DFT results

ordered In₀.₅Ga₀.₅N (space group R3m), +0.5% axial strain in the [0001] direction / PBEsol / shear modulus (Hill average) 70.28 GPa / Young's modulus (Hill average) 182.9 GPa / elastic constant C11 261.7 GPa / elastic constant C12 99.87 GPa / elastic constant C13 85.76 GPa
GaBP2 (space group R3m), +1.8% shear strain between [0001] and [1-100] / PBEsol / shear modulus (Hill average) 80.50 GPa / Young's modulus (Hill average) 194.7 GPa / energy relative to the unstrained cell 1.144 meV/atom / shear stress 1.297 GPa / Poisson's ratio (Hill average) 0.210
MgCdGe2O6 (space group R3) / PET-OMAD-S (machine-learned potential) / shear modulus (Hill average) 73.27 GPa / Young's modulus (Hill average) 191.3 GPa / highest zone-centre vibration of the computed cell 675.1 cm⁻¹ / energy of mixing from CdGeO3 and MgGeO3 in the R-3 structure 12.35 meV/atom / Poisson's ratio (Hill average) 0.305 / longitudinal speed of sound in a polycrystal 6.625 km/s
MgHgSeTe (space group R3m) / PBEsol / shear modulus (Hill average) 13.62 GPa / Young's modulus (Hill average) 36.87 GPa / elastic constant C11 69.31 GPa / elastic constant C12 35.72 GPa / elastic constant C13 27.46 GPa
Be₅Pt (space group F-43m) / LDA / shear modulus (Hill average) 175.9 GPa / Young's modulus (Hill average) 400.3 GPa / elastic constant C11 429.5 GPa / elastic constant C12 61.59 GPa / elastic constant C44 170.8 GPa
B20 OsSi / PET-OMAD-S (machine-learned potential) / shear modulus (Hill average) 64.51 GPa / Young's modulus (Hill average) 174.6 GPa / elastic constant C11 223.5 GPa / elastic constant C12 186.4 GPa / elastic constant C44 138.2 GPa / Poisson's ratio (Hill average) 0.354
YGaN2 (space group P-4m2) / PET-OMat-S+D3(BJ) (machine-learned potential) / shear modulus (Hill average) 33.49 GPa / Young's modulus (Hill average) 92.58 GPa / elastic constant C11 227.5 GPa / elastic constant C12 58.50 GPa / elastic constant C13 109.5 GPa / elastic constant C33 171.1 GPa
ordered InP₀.₅Sb₀.₅ (space group P-4m2) / PBEsol / shear modulus (Hill average) 24.38 GPa / Young's modulus (Hill average) 63.31 GPa / elastic constant C11 89.92 GPa / elastic constant C12 25.54 GPa / elastic constant C13 40.94 GPa / elastic constant C33 75.60 GPa